Crystal & System & Method & Remark & Result \\
\hline
non-polar orthorhombic (Pbcn) Hf0.5Zr0.5O2 with Ge on 3.12% of the cation sites and Ce on 3.12% of the cation sites & stress-free, one quasi-random Hf15Zr15GeCeO64 cell & DFT (r2SCAN) & not checked against measurements & computed band gap (counting any defect levels) 2.58 eV \\
bilayer of GaSe-type Ga2SSe (S-Ga-Ga-Se from the bottom) on SnS2 in AbC AbbA stacking & atomic planes listed from the bottom, A/B/C for anions, layers strained to share one in-plane unit cell & HSE06 on r2SCAN+rVV10 geometries & not checked against measurements & computed band gap 1.64 eV \\
Ca-substituted ZnO in the layered hexagonal phase, kept flat, with Ca at 8.33% cation-site occupancy & on a wurtzite-phase (0001) template at +1% epitaxial strain, single quasirandom Zn$_{44}$Ca$_4$O$_{48}$ supercell & DFT (r2SCAN) & the same calculation in HSE06 missed its lab check & computed band gap (counting any defect levels) 1.73 eV \\
rutile TiO$_2$ supercell (16 formula units) containing 1 oxygen vacancy and 2 In substituting for Ti & energetically preferred among sampled configurations, mechanically free, P1 structure & HSE06 on r2SCAN+rVV10 geometries & not checked against measurements; the rutile cell can't hold a distortion that may lower it & computed band gap 3.69 eV \\
polar orthorhombic (Pca21) ZrO$_2$ with Ce on 12.5% of the cation sites & coherent with the (111) plane of the polar phase at 0% biaxial strain, in its own most stable orientation, one SQS supercell (Zr$_{28}$Ce$_4$O$_{64}$) & DFT-PBEsol & not checked against measurements & computed band gap (counting any defect levels) 2.02 eV \\
tetragonal (P42/nmc) HfO$_2$:La with La at a cation-site fraction of 6.25% and compensating V_O at an O-site fraction of 1.56% & coherent with the (111) plane of the polar phase at -2% biaxial strain, in its own most stable orientation, one SQS supercell (Hf$_{30}$La$_2$O$_{63}$) & r2SCAN+rVV10 & not checked against measurements; the tetragonal cell is distorted, and is tetragonal only on average & computed band gap (counting any defect levels) 4.63 eV \\
non-polar orthorhombic (Pbcn) HfO2 with Mg on 6.25% of the cation sites and Mo on 6.25% of the cation sites & stress-free, one quasi-random Hf28Mg2Mo2O64 cell & DFT-PBEsol & not checked against measurements & computed band gap (counting any defect levels) 2.24 eV \\
rock-salt ZnO co-doped with 8.33 at.% Na and 8.33 at.% Sc (cation basis) & σ = 0, single SQS configuration, Zn$_{40}$Na$_4$Sc$_4$O$_{48}$ & DFT (r2SCAN) & the same calculation in HSE06 missed its lab check & computed band gap (counting any defect levels) 1.96 eV \\
Lu-doped antipolar orthorhombic Pbca Hf$_{0.5}$Zr$_{0.5}$O$_2$ with 6.25% Lu on the cation sites and 1.56% charge-compensating O vacancies on the O sites & coherent with the (111) plane of the polar phase at 0% biaxial strain, in its own most stable orientation, one SQS supercell (Hf$_{15}$Zr$_{15}$Lu$_2$O$_{63}$) & HSE06 on r2SCAN+rVV10 geometries & not checked against measurements & computed band gap (counting any defect levels) 5.06 eV \\
tetragonal (P42/nmc) Hf$_{0.25}$Zr$_{0.75}$O$_2$:Ga with Ga at a cation-site fraction of 12.5% and compensating V_O at an O-site fraction of 3.12% & σ = 0, single SQS configuration, Zr$_{21}$Hf$_7$Ga$_4$O$_{62}$ & DFT (r2SCAN) & not checked against measurements; the tetragonal cell is distorted, and is tetragonal only on average & computed band gap (counting any defect levels) 4.27 eV \\
monolayer SnSSe on monolayer SnS$_2$, S-Sn-Se from the bottom, in AbC AbC stacking & atomic planes listed from the bottom, A/B/C for anions, layers strained to share one in-plane unit cell & optB86b-vdW & not checked against measurements & computed band gap 0.78 eV \\
wurtzite AlN with 12.5% Sr and 12.5% Ge on the cation sublattice & σ = 0, single SQS configuration, Al$_{36}$Sr$_6$Ge$_6$N$_{48}$ & DFT-PBEsol & the same calculation in HSE06 missed its lab check & computed band gap (counting any defect levels) 1.28 eV \\
polar orthorhombic (Pca21) ZrO$_2$ with Ti on 12.5% of the cation sites & ε = +2% (biaxial), (001) film, Zr$_{28}$Ti$_4$O$_{64}$ SQS supercell, uniform P reversal, oxygen moving across the cation planes via a Pbcm structure & HSE06 on r2SCAN+rVV10 geometries & - & computed band gap (at the transition state) 4.33 eV \\
polar orthorhombic (Pca21) HfO$_2$ with Al on 6.25% of the cation sites and H on 3.12% of the anion sites & σ = 0, single SQS configuration, Hf$_{30}$Al$_2$O$_{62}$H$_2$ & hybrid DFT (HSE06) & not checked against measurements & computed band gap (counting any defect levels) 5.83 eV \\
polar orthorhombic (Pca21) Hf$_{0.5}$Zr$_{0.5}$O$_2$ with Sr on 3.12% of the cation sites and compensating vacancies on 1.56% of the O sites & film orientation (001), -1% biaxial strain, Zr$_{16}$Hf$_{15}$SrO$_{63}$ simulation cell, one quasi-random structure & HSE06 on r2SCAN+rVV10 geometries & not checked against measurements & computed band gap (counting any defect levels) 5.22 eV \\
zinc blende GaN with Be on 16.7% of the cation sites and Ti on 16.7% of the cation sites & stress-free, one quasi-random Ga32Be8Ti8N48 cell & r2SCAN+rVV10 & the same calculation in HSE06 missed its lab check & computed band gap (counting any defect levels) 2.48 eV \\
bilayer of one H-MoTe$_2$ layer on one polar CuGaP$_2$Se$_6$ layer & √3×√3 on 1×1 cells, rotated by 30°, the polar layer strained to fit, the polar layer's dipole towards H-MoTe2, which lies on its side with the Cu & rev-vdW-DF2 with spin-orbit coupling & not checked against measurements; the polarity is only the starting one, as the polar layer doesn't keep both & computed band gap 0.57 eV \\
P21/c Hf$_{0.5}$Zr$_{0.5}$O$_2$ co-doped with 12.5% Ta on the cation sublattice and 6.25% N on the anion sublattice & σ = 0, single SQS configuration, Hf$_{14}$Zr$_{14}$Ta$_4$O$_{60}$N$_4$ & HSE06 on r2SCAN+rVV10 geometries & not checked against measurements & computed band gap (counting any defect levels) 4.54 eV \\
rock-salt MgO with 2 B in place of Mg and 1 vacant Mg site in a 16 f.u. cell & lowest-energy arrangement found, fully relaxed cell, Fmm2 & DD-PBE0 on r2SCAN+rVV10 geometries & not checked against measurements & computed band gap 7.66 eV \\
polar orthorhombic (Pca21) HfO$_2$ with Gd on 6.25% of the cation sites and compensating vacancies on 1.56% of the O sites & (001) layer, +1% biaxial strain, one quasi-random Hf$_{30}$Gd$_2$O$_{63}$ structure, lowest polarization-inversion path found with no constraint on the path, 32 formula units & HSE06 on r2SCAN+rVV10 geometries & 4f levels left out & computed band gap (at the transition state) 5.26 eV \\
wurtzite AlN with 8.33% Zn and 8.33% Zr on the cation sublattice & film orientation (0001), biaxial strain 0%, one Al$_{40}$Zn$_4$Zr$_4$N$_{48}$ SQS, switching path: uniform, via layered hexagonal & HSE06 on r2SCAN+rVV10 geometries & - & computed band gap (at the transition state) 2.92 eV \\
vanadium- and nitrogen-doped tetragonal ZrO$_2$ (space group P42/nmc) with V on 3.12% of the cation sites and N on 1.56% of the anion sites & σ = 0, single SQS configuration, Zr$_{31}$VO$_{63}$N & hybrid DFT (HSE06) & not checked against measurements & computed band gap (counting any defect levels) 4.33 eV \\